DFT-LDA gives ZB AlN containing 8.33% gallium and 8.33% lanthanum (cation basis) (cell and ions relaxed to zero stress, single Al40Ga4La4N48 SQS cell) (remark: not checked against measurements) a lattice constant a of 4.445 Å.

GGA-PBEsol gives Li/Hf co-substituted GaN in the layered hexagonal phase, kept flat, with cation-site fractions of 4.17% and 8.33%, respectively (cell and ions relaxed to zero stress, single Ga42Hf4Li2N48 SQS cell) (remark: not checked against measurements) a lattice constant a of 3.350 Å and a lattice constant c of 4.679 Å.